DFT results

We ran PBEsol ΔSCF on r2SCAN+rVV10 geometries on a surface Pt atom (bonded to 9 Pt, and to C of the adsorbate; 0.2 Å above the adsorbate-free surface's top heavy atom) beside the adsorbed product of the step AlMe2* → AlMe* + Me* (earlier: AlMe3 monomer dissociates at its bond to Me) on clean Pt(111) surface (coverage 0.94 per nm²) (remark: its lab check passed, but had no case like this; one Me had left the Al atom beforehand, which the equation doesn't show; the program warned about the relaxation's electronic state; the product may have lower forms) and found that its Pt 4f7/2 core-level binding energy (CLBE, Fermi-level reference, aligned to one measured peak) is 71.29 eV and its EB(Pt 4f7/2) − EB(substrate Pt 4f7/2) is 0.23 eV.